{"formula": "Pt2NiCu2Al7", "sg": "Cm", "xc": "DFT (PBEsol)", "β of the conventional cell [°]": 99.89}